Simulation summary

Within DFT-HSE06, an O vacancy in the interfacial region between an amorphous Al2O3 film and the ZnO(11-20) substrate (4.2 Å into the amorphous Al2O3 from interface 1, at a site bonded to 3 Al) (remark: one site in one model; shallow levels aren't counted; a lower structure may be missing) is found to have a stable charge state for EF from EV to EC in ZnO of 2 e.